According to r2SCAN, the (101) surface plane of Zn₅V₄ [No. 139] (top layer half a layer of V₂Zn, then VZn₂) has a moment within spheres of topmost atoms (V) of 1.95 μB. According to r2SCAN, the (100) surface plane of Co₂₁Mn₂B₆ [No. 225] (top layer half a layer of Mn, then B) has a moment within spheres of topmost atoms (Mn) of 3.87 μB and a moment within spheres of topmost atoms (Co) of 1.91 μB. At the r2SCAN level, the (0001) surface plane of Co₂Tb₂I [No. 194] (top layer half a layer of I, then Tb) (remark: 4f moments left out) shows a moment within spheres of topmost atoms (Co) of 1.64 μB. At the r2SCAN level, the (10-2) surface of CuTi2O2(PO4)2 [P21/c] (ending in O over Ti) shows a moment within spheres of topmost atoms (Cu) of 0.61 μB.